DFT results

[r²SCAN+rVV10] amorphous HfO2 surface bearing 6.7 OH groups per nm², reaction OctPO3H2* → OctPO3H2 at a full inhibitor layer of octylphosphonic acid (bound by OctPO3H2 + OH* → PC8H17O3* + H* + H2O; 5.0 per nm²), lateral cell area: 1.19 nm² (remark: this method missed its lab check on layers' densities and losses; one patch of a glass that a learned potential made): reaction energy (to the separated products) = 2.42 eV